DFT results

[B2GP-PLYP-D3(BJ)//ωB97X-D3(BJ)] NF⁺ + Cl + 2e⁻ channel in electron ionization of gaseous NFCl (remark: not checked against measurements): 0 K thermochemical threshold energy = 14.16 eV
[ωB97M-V//ωB97X-D3(BJ)] gas-phase fragmentation of the SiF₂BrI⁻ anion to Br⁻ and neutral SiF₂I (remark: not checked against measurements): dissociation energy at 0 K = 1.91 eV
[HSE06 (relaxed in HSE06)] F on O's site in amorphous In-Ga-Zn oxide (In:Ga:Zn = 5:1:6), at an O site originally bonded to Zn at 2.02 Å, In at 2.14 Å, Zn at 2.24 Å, In at 2.36 Å, Fermi level at the conduction band minimum, against ½F2 and ½O2 (remark: a learned potential made the glass; not checked against measurements; one site in one model; the ion has left its site, so it's more like an interstitial near a neutral vacancy): energy of formation for charge state -1 = -0.01 eV
[HSE06-D3(BJ)//r²SCAN+rVV10 with a CCSD(T) cluster correction] OH-Si(111) (every atop Si site bearing one OH), etch step (*Si)3Si(OH) + HBr(g) → (*Si)3SiBr + H2O(g) (HBr replacing OH), A_cell = 1.15 nm² (remark: r2SCAN+rVV10 missed its lab check on barriers; a higher saddle may lie on the way; the saddle covers only a later part of the step; the saddle covers only part of the step): transition-state energy relative to the adsorbed products = 0.62 eV
[optB88-vdW//r²SCAN+rVV10] bare TiN(100), (1-ethyl-1,4-cyclohexadiene)(ethylbenzene)ruthenium adsorbed on a full inhibitor layer of ethanol (bound by EtOH → C2H5O* + ½ H2; 6.7 per nm²), 1.78 nm² cell (remark: not checked against measurements; its electronic state is in doubt): adsorption energy of the intact molecule, negative when bound = -0.81 eV
[r²SCAN+rVV10] hexagonal AlN (layered, sheets fixed flat) with an average Sc cation-site occupancy of 41.7% and the dopants in successively filled adjacent layers perpendicular to c, Al₂₈Sc₂₀N₄₈ periodic cell, no epitaxial constraint, relaxed lattice: cell volume normalised by the number of cation sites = 22.54 Å³, axial ratio c/a = 1.209
[PBEsol] TiO₂ in the rutile structure with Ti partially replaced by Al and Ta (1 and 1, respectively, in 8 formula units), lowest-energy configuration found, (101) film coherently strained to MoO₂, space group P1, ideal rutile axes (remark: not checked against measurements; for one orientation of the dopants): a-axis length = 4.633 Å, length of lattice vector b = 4.846 Å, lattice constant c = 2.921 Å, volume per formula unit = 32.76 Å³, max. cell-angle deviation from 90° = 2.5 degrees
[r2SCAN] Ga-Zn-O in the amorphous phase (Ga:Zn at. ratio 1:5), Zn atom (bonded to 4 O; 2.95 Å from the defect) at interstitial H (charge -1; as H on metal; nearest metals Ga at 1.6 Å, Zn at 2.0 Å, Zn at 2.8 Å, Zn at 2.9 Å and Zn at 3.1 Å) (remark: such values missed their lab check; a learned potential made the glass; usually not the lowest form at this charge; includes a lasting rearrangement of the glass): ⁶⁷Zn quadrupole coupling C_Q (eQV_zz/h) = -9.3 MHz, asymmetry parameter η of the electric field gradient tensor = 0.49
[harmonic transition-state theory on r²SCAN+rVV10//rev-vdW-DF2] CH₃C(C)CHC(CH)CH₃ + O → CH₃C(CH)CHC(C)CH₂ + OH reaction with all species adsorbed on Ru(101̄5) (remark: the same calculation in rev-vdW-DF2 missed its lab check on barriers): base-10 logarithm of the per-site forward rate constant in s⁻¹ at 200 °C and unit coverages = -1.9, base-10 logarithm of the per-site forward rate constant in s⁻¹ at 300 °C and unit coverages = 0.7, base-10 logarithm of the per-site forward rate constant in s⁻¹ at 400 °C and unit coverages = 2.5, log10 of the reverse rate coefficient in s⁻¹ per surface site at 300 °C, for unit coverages of the reacting species = 2.4
[ωB97M-V/SMD//B3LYP-D4] wet-etch step in which H₃PO₄ in water breaks the Y-O bond of the Y₂O₃ cluster model Y(OH)₂(H₂O)-OY(OH)₂(H₂O), 3 additional explicit water molecules, 1 M etchant, pathway in which the metal first binds the incoming group (remark: this method missed its lab check; includes the metal's uptake of water; the metal may hold too few waters; forms with a further bridge, which can be much lower, were left out): ΔGRC relative to isolated reactants (T = 25 °C) = -112.0 kJ mol⁻¹, G_rel of the 1st intermediate (intact bond, new metal-bound group other than H2O, T = 25 °C, referenced to separated reactants) = -139.3 kJ mol⁻¹, free energy of intermediate 2, with the bond unbroken and a new non-aqua ligand on the metal centre, relative to the isolated reactants at 25 °C = -147.2 kJ mol⁻¹, TS3 free energy referenced to the free reactants (Y-O bond making, 25 °C) = -130.1 kJ mol⁻¹, ΔG of INT3 vs. separated reactants (bond intact, new ligand other than H2O on the metal, 25 °C) = -136.4 kJ mol⁻¹, fourth transition-state free energy with respect to infinitely separated reactants (hydrogen transfer, 25 °C) = -134.2 kJ mol⁻¹
[CCSD(T)//ωB97X-D3(BJ)] Co(CO)⁺ + Br + 2e⁻ channel in electron ionization of gaseous CoBr(CO) (remark: not checked against measurements): 0 K thermochemical threshold energy = 11.02 eV
[PBEsol on rescaled r²SCAN geometries] Ni₂Si (dinickel silicide) (Pnma), O interstitial defect (Oᵢ), ground-state configuration, O adjacent to 2 Si and 4 Ni, O₂ gas as the O reservoir (remark: not checked against measurements): solution energy without ZPE correction = 0.09 eV, heat of solution with the ZPE correction calculated in r2SCAN = 0.11 eV
[ωB97M-V//PBE0-D3(BJ)] gaseous ZrBr4, p = 10 Pa, p(N₂) = 100 Pa (remark: not checked against measurements): log10 of the thermodynamic equilibrium fraction of formula units found as monomers at T = 100 °C = 0.0, log10 of the thermodynamic equilibrium fraction of formula units found as monomers at T = 200 °C = 0.0, log10 of the thermodynamic equilibrium fraction of formula units found as monomers at T = 300 °C = 0.0, log10 of the thermodynamic equilibrium fraction of formula units found as monomers at T = 400 °C = 0.0
[rev-vdW-DF2] Mo(321) with adsorbed Mo(NO) (remark: a ligand is bound by another atom than usual; some starts fell apart, so it may be short-lived): shortest bond between an Mo atom of the adsorbate and an Mo atom of the surface = 2.44 Å, d_min(N–Mo), adsorbate N to surface Mo = 2.05 Å, d_min(O–Mo), adsorbate O to surface Mo = 2.16 Å, molybdenum–oxygen bond length in the adsorbate = 2.15 Å, nitrogen–oxygen bond length in the adsorbate = 1.47 Å
[r²SCAN+rVV10] free-standing (11-20) film of 4 cation layers cut from hexagonal (P-3m1) La2O3, indices in the a, b, c = 3.9, 3.9, 6.1 Å setting, adsorbate-free (remark: not checked against measurements): effective coordination number in cation layer 1 from the surface, averaged over both faces = 4.0, effective coordination number in cation layer 2 from the surface, averaged over both faces = 6.4
[a collision-limit estimate on CCSD(T)//PBE0-D3(BJ)] gas-phase reaction InMe2(acac) → InMe2 + acac, acac: acetylacetonato (remark: not checked against measurements): log10 of the upper limit to the high-pressure-limit rate constant (s⁻¹) at 200 °C = -23.7, log10 of the upper limit to the high-pressure-limit rate constant (s⁻¹) at 300 °C = -15.9, log10 of the upper limit to the high-pressure-limit rate constant (s⁻¹) at 400 °C = -10.5